First-principles data

crystal & system & method & remark & quadrupole coupling C_Q of ⁶⁷Zn [MHz] \\
\hline
a-InGaZnO₄ (cooling rate 270 K/ps) & Zn atom (bonded to 4 O at 1.90 to 2.04 Å), pristine, quenched model 5 & HSE06 on r²SCAN geometries & such values missed their lab check; a learned potential made the glass & 17.7 \\